{"compound": "CsLaTe₂", "space_group": "R3̄m", "system": "(112̄0)-oriented surface, 7.0 Å thick layer", "method": "HSEsol", "electron affinity (EA) [eV]": 2.54}